crystal & symmetry & system & functional & remark & surface energy [J/m2] \\
\hline
TiTa$_{2}$W$_{8}$(100) & C2/m & 15.6 Å film & EAM (force field) & - & 2.72 \\
W$_{2}$PtPd$_{3}$(110) & Pmm2 & 4.5 Å film & PET-MAD-S 1.6 (machine-learned potential) & - & 1.99 \\
BaAu4As2 & C2/m & (100) surface, 12.0 Å film & rVV10 & doubtful: it includes the strain energy of another functional's geometry & 0.73 \\
SrCaHgAs$_{2}$(100) & Cmc2$_{1}$ & 8.7 Å film & SG4 & doubtful: it includes the strain energy of another functional's geometry & 0.88 \\
K$_{2}$MnCl$_{4}$Br$_{2}$(101) & I4/mmm & 17.0 Å film & PET-OMat-S (machine-learned potential) & - & 0.04 \\
Cs2HgF6 & Fm-3m & (110) surface, 12.8 Å film & DFT-PBEsol & - & 0.11 \\
Ga$_{2}$Al$_{3}$PAs$_{4}$(11$\bar{2}$0) & R3m & 6.0 Å film & DFT-r2SCAN & - & 0.88 \\
InAuNiSn(010) & C2/m & 10.3 Å film & DFT-HSE06 & doubtful: it includes the strain energy of another functional's geometry & 0.99 \\
MnFeB2 & Amm2 & (010) surface, 4.3 Å film & PET-OMat-S (machine-learned potential) & - & 3.20 \\
Ti$_{4}$CoAg(110) & P4/mmm & 8.3 Å film & r2SCAN+rVV10 & doubtful: it includes the strain energy of another functional's geometry & 2.20 \\
Rb$_{2}$PtAs$_{2}$(100) & Cmcm & 13.2 Å film & PET-OMat-S (machine-learned potential) & - & 0.18 \\
La$_{3}$Pt$_{3}$P$_{2}$(110) & Cmcm & 7.8 Å film & r2SCAN+SOC & doubtful: it includes the strain energy of another functional's geometry & 1.34 \\
MnCuGa(11$\bar{2}$0) & P$\bar{6}$m2 & 4.1 Å film & DFT-HSE06 & doubtful: it includes the strain energy of another functional's geometry & 1.18 \\
Pt$_{5}$Zn$_{4}$Ga(101) & P4/mmm & 8.4 Å film & rev-vdW-DF2 & doubtful: it includes the strain energy of another functional's geometry & 1.79 \\
HfNbNiSi$_{2}$(010) & C2/m & 7.6 Å film & r2SCAN+rVV10 & - & 2.78 \\
Co2NiCu & R3m & (11-20) surface, 3.7 Å film & DFT-HSE06 & doubtful: it includes the strain energy of another functional's geometry & 1.64 \\
CoGa$_{2}$(010) & Cmcm & 12.6 Å film & PET-OMat-S (machine-learned potential) & - & 1.16 \\
HfTi$_{2}$C$_{2}$N(11$\bar{2}$0) & P3m1 & 6.2 Å film & DFT-HSE06 & doubtful: it includes the strain energy of another functional's geometry & 3.52 \\
Zr$_{3}$Fe(110) & P4/mmm & 4.5 Å film & DFT-HSE06 & doubtful: it includes the strain energy of another functional's geometry & 1.48 \\
Ba3Zn2P4 & C2/m & (010) surface, 4.3 Å film & DFT-r2SCAN & - & 0.69 \\
Mn$_{2}$Ge(10$\bar{1}$0) & P$\bar{6}$2m & 11.1 Å film & DFT-PBEsol & - & 2.04 \\
HfO$_{2}$(010) & C2/m & 11.8 Å film & DFT-r2SCAN & - & 1.66 \\
Cd$_{3}$ZnS$_{3}$Te(010) & Cm & 6.2 Å film & DFT (LDA) & doubtful: it includes the strain energy of another functional's geometry & 0.44 \\
Sc$_{2}$N(11$\bar{2}$0) & R$\bar{3}$m & 9.6 Å film & DFT-HSE06 & doubtful: it includes the strain energy of another functional's geometry & 1.73 \\
Cd$_{5}$S$_{4}$Se(100) & I$\bar{4}$ & 9.3 Å film & HISS+SOC & doubtful: it includes the strain energy of another functional's geometry & 0.82 \\
SrMgHfPt2 & I-4m2 & (100) surface, 8.7 Å film & r2SCAN+SOC & doubtful: it includes the strain energy of another functional's geometry & 1.24 \\
AcTlSe$_{2}$(11$\bar{2}$0) & R$\bar{3}$m & 6.8 Å film & DFT-r2SCAN & - & 0.69 \\
Mg2Rh2Al & P4/mbm & (100) surface, 6.3 Å film & DFT-PBEsol & - & 1.96 \\
CaPdAs2 & Cmcm & (001) surface, 6.9 Å film & HSE03 & doubtful: it includes the strain energy of another functional's geometry & 0.54 \\
Pd$_{8}$AuIn$_{2}$(001) & C2/m & 18.1 Å film & DFT-r2SCAN & - & 1.49 \\
Ni$_{2}$AgIn(10$\bar{1}$0) & P$\bar{3}$m1 & 5.8 Å film & r2SCAN+rVV10 & doubtful: it includes the strain energy of another functional's geometry & 1.60 \\
Cs$_{5}$HBr$_{4}$(100) & I4/mmm & 10.1 Å film & DFT-r2SCAN & - & 0.17 \\